DFT results

Within DFT-PBE, rhombohedral Tm2Fe17B3 in R-3m is found to have a ΔEf of -0.10 eV atom⁻¹.